DFT results

DFT-r2SCAN gives orthorhombic intermetallic V3Rh (Immm) an absorption of a small sphere in water (400 to 700 nm) of 9.9 μm²/μm³ and an absorption of a small sphere in water (700 to 1350 nm) of 3.0 μm²/μm³.

DFT-r2SCAN gives cubic ordered Zr0.25Ti0.75N (Pm-3m) an absorption of a small sphere in water (400 to 700 nm) of 47 μm²/μm³ and an absorption of a small sphere in water (700 to 1350 nm) of 1.4 μm²/μm³.

DFT-r2SCAN predicts that trigonal intermetallic YPd2AgGa2 (P-3m1) has an absorption of a small sphere in water (400 to 700 nm) of 32 μm²/μm³ and an absorption of a small sphere in water (700 to 1350 nm) of 3.7 μm²/μm³.

DFT-r2SCAN gives HoNiGa4 (Cmcm) an absorption of a small sphere in water (400 to 700 nm) of 12 μm²/μm³ and an absorption of a small sphere in water (700 to 1350 nm) of 4.0 μm²/μm³.